Computed values

Task: estimate the ωB97X-D3(BJ) result for the product complex of the gas-phase ligand exchange Mo(CH2CHCH2)Cp(CO)2 + Si2H6 → MoHCp(CO)2 + CH2CHCH2SiH2SiH3 (calculated as a singlet).
Answer: bond order (Mayer) of the shorter extra carbon–hydrogen bond joining the two reactants 0.14, C···H separation in the longer of the additional bonds joining the reactants 1.93 Å, Mayer bond order of the longer additional C-H bond between the two reactants 0.12 and total Hirshfeld charge of the reactant 1 fragment 0.10 e